Calculated properties

At the BLYP level, orthorhombic La2TaNb3Au4 (space group C222) (on the lattice of La2TaNb3Ir4) shows a density of states N(E) averaged over approximately EF ± 0.2 eV of 1.373 states/eV per atom.
At the r2SCAN+rVV10 level, monoclinic Hg5S2SeTe2 (space group C2/m) (on the lattice of Sn5S2SeTe2) shows a density of states N(E) averaged over approximately EF ± 0.2 eV of 0.307 states/eV per atom.
At the PBEsol level, tetragonal Sc2HfZn (space group P4/mmm) shows a density of states N(E) averaged over approximately EF ± 0.2 eV of 1.028 states/eV per atom, a Fermi velocity averaged over the Fermi surface of 2.186 10⁵ m/s, a modulus of rigidity (Hill average) of 43.55 GPa, a polycrystalline Young's modulus (Hill) of 110.6 GPa, a C11 of 129.8 GPa and a C12 of 47.69 GPa.
At the PBEsol level, HfAg2Au (space group I4/mmm) (on the lattice of TiAg2Au) shows a density of states N(E) averaged over approximately EF ± 0.2 eV of 0.502 states/eV per atom and a Fermi velocity averaged over the Fermi surface of 4.626 10⁵ m/s.
In experiments on MnO (rock-salt, Fm-3m), the ordered moment is 4.7 μB (for Mn). According to TPSS, wurtzite MnO (space group P63mc) (remark: not the ground state) has a density of states N(E) averaged over approximately EF ± 0.2 eV of 0.070 states/eV per atom, a spin polarization around the Fermi energy of 97.28 % and a maximum atom-resolved spin moment of 4.462 μB.
According to PBEsol, KRhF6 (space group R-3) (at 20 GPa) has a density of states N(E) averaged over approximately EF ± 0.2 eV of 0.623 states/eV per atom, a spin polarization around the Fermi energy of -98.57 % and a maximum atom-resolved spin moment of 0.967 μB.
According to PBEsol, tetragonal Ti3Sn (space group P4/mmm) has a density of states N(E) averaged over approximately EF ± 0.2 eV of 1.458 states/eV per atom, a Fermi velocity averaged over the Fermi surface of 1.942 10⁵ m/s, a ħω_p (directional average) of 3.285 eV, a bare in-plane plasma frequency ωp,ab of 3.296 eV, a Drude plasma energy ħω_p along the c axis of 3.265 eV and a direction-averaged resistivity scaling figure of merit (ρ0λ) of 11.74 10⁻¹⁶ Ω m².
At the r²SCAN level, cubic TaNiSi (space group F-43m) shows a density of states N(E) averaged over approximately EF ± 0.2 eV of 0.696 states/eV per atom, a Fermi velocity averaged over the Fermi surface of 4.000 10⁵ m/s, a ħω_p (directional average) of 4.714 eV and a direction-averaged resistivity scaling figure of merit (ρ0λ) of 9.525 10⁻¹⁶ Ω m².